{"compound": "tetragonal Li1 Mg1 Pd2 Sb2", "space_group": "P-4m2", "method": "r²SCAN", "density ρ [g cm⁻³]": 6.68, "decomposition energy ΔE_d (compound minus competing phases) [meV/atom]": 25, "crystal binding energy relative to isolated atoms [eV atom⁻¹]": 3.38, "Fermi-level density of states [per eV per atom]": 0.46}